| Crystal | Space group | Method | Energy of the lowest-lying plasmon mode for the most conducting or the mean polarization [eV] |
|---|---|---|---|
| Hg1 Na1 | #221 | r2SCAN+rVV10, for the best-conducting or the mean polarisation | 2.68 |